Computed values

1. CuAu-ordered AlAs2Ga, Ru_i, an ordered alloy: r2SCAN (remark: the spin is unsure; a lower state may be missing) unpaired electrons (charge +2) 0.0, unpaired electrons (charge +1) 1, unpaired electrons (charge 0) 2, unpaired electrons (charge -2) 0.0, local moment on the Ru atom (charge +1, in its PAW sphere) 0.78 μB, local moment on the Ru atom (charge 0, in its PAW sphere) 1.49 μB
2. β-Si3N4(0001) functionalized with NH2 at 6.0/nm² and NH at 6.0/nm², band of the antisymmetric C-H stretch of CH3 bonded to N (the highest in wavenumber of 3 such; one mode per cell) at the reacting site after the step N-H* + HfCp(NMe2)3 → N-Hf(C5H5)(NMe2)2* + HNMe2, 1.5 nm² cell: rev-vdW-DF2 (remark: such values missed their lab check in r2SCAN+rVV10; the product may have lower forms) harmonic wavenumber 3016 cm-1